First-principles data

| formula | case | method | remark | result |
|---|---|---|---|---|
| amorphous InGaZnO4 of low density (5.53 g/cm³) | O atom (bonded to 2 In and 1 Ga; 3.19 Å from the defect) at an O vacancy holding one H (charge +1; as H on metal; the missing O was bonded to 2 In, 1 Ga and 1 Zn; nearest metals Ga at 1.8 Å, In at 2.2 Å, In at 2.6 Å, Zn at 3.6 Å and Zn at 3.7 Å) | LAK on r2SCAN geometries | such values missed their lab check; a learned potential made the glass; includes a lasting rearrangement of the glass | electric quadrupole coupling constant C_Q of the O-17 nucleus 3.16 MHz |
| amorphous In-Ga-Zn oxide (In:Ga:Zn = 1:1:2) | O atom (bonded to 1 In and 3 Zn; 3.09 Å from the defect) at an O vacancy holding two H (charge +2; as one H on metal and a hydroxyl; the missing O was bonded to 1 In and 3 Zn; nearest metals Zn at 2.0 Å, Zn at 2.0 Å, In at 2.1 Å, Zn at 2.4 Å and Zn at 3.6 Å) | r2SCAN | such values missed their lab check; a learned potential made the glass | electric quadrupole coupling constant C_Q of the O-17 nucleus 1.63 MHz; asymmetry parameter η of the electric field gradient tensor 0.53 |
| amorphous multicomponent oxide with In, Ga and Zn cations in a mole ratio of 3:1:2 | O atom (bonded to 2 In and 1 Ga; 3.06 Å from the defect) at an O vacancy holding two H (charge +2; as one H on metal and a hydroxyl; the missing O was bonded to 2 In and 1 Ga; nearest metals In at 2.1 Å, In at 2.4 Å, Ga at 2.4 Å, Ga at 3.2 Å and Zn at 3.5 Å) | LAK on r2SCAN geometries | such values missed their lab check; a learned potential made the glass | electric quadrupole coupling constant C_Q of the O-17 nucleus 5.25 MHz |
| amorphous indium-zinc oxide (1:3 In:Zn) | O atom (bonded to 1 In and 3 Zn; 1.77 Å from the defect) at interstitial H (charge -1; as a hydroxyl; nearest metals Zn at 2.2 Å, Zn at 2.3 Å, In at 2.5 Å, In at 2.6 Å and In at 2.6 Å) | HSE06 on r2SCAN geometries | such values missed their lab check; a learned potential made the glass; it may ionize in a larger cell; metals trap two of the electrons, and in HSE06 such forms are almost never as stable as charge +1; includes a lasting rearrangement of the glass | electric quadrupole coupling constant C_Q of the O-17 nucleus -2.60 MHz |
| amorphous indium-zinc oxide (2:1 In:Zn) | O atom (bonded to 2 In and 2 Zn; 3.86 Å from the defect) at an O vacancy holding one H (charge -1; as H on metal; the missing O was bonded to 3 In and 1 Zn; nearest metals Zn at 1.8 Å, In at 1.8 Å, In at 2.2 Å, Zn at 2.9 Å and In at 3.2 Å) | LAK on r2SCAN geometries | such values missed their lab check; a learned potential made the glass; it may ionize in a larger cell; metals trap two of the electrons, and in HSE06 such forms are almost never as stable as charge +1 | electric quadrupole coupling constant C_Q of the O-17 nucleus 2.19 MHz |
| amorphous multicomponent oxide with In, Ga and Zn cations in a mole ratio of 3:1:1 | O atom (bonded to 3 In; 2.90 Å from the defect) at interstitial H (charge +1; as a hydroxyl; nearest metals In at 2.6 Å, In at 2.7 Å, In at 2.8 Å, Ga at 2.8 Å and In at 3.0 Å) | LAK on r2SCAN geometries | such values missed their lab check; a learned potential made the glass | electric quadrupole coupling constant C_Q of the O-17 nucleus 5.02 MHz |
| amorphous In-Ga-Zn oxide (In:Ga:Zn = 2:1:1) | O atom (bonded to 1 In, 1 Ga and 1 Zn at 1.82 to 2.11 Å), defect-free, quenched sample 1 | HSE06 on r2SCAN geometries | such values missed their lab check; a learned potential made the glass | electric quadrupole coupling constant C_Q of the O-17 nucleus 2.35 MHz |
| amorphous multicomponent oxide with In, Ga and Zn cations in a mole ratio of 3:2:1 | O atom (bonded to 3 In and 1 Zn at 1.99 to 2.27 Å), undefected host, quenched structure no. 2 | r2SCAN | such values missed their lab check; a learned potential made the glass | electric quadrupole coupling constant C_Q of the O-17 nucleus 1.76 MHz; asymmetry parameter η of the electric field gradient tensor 0.46 |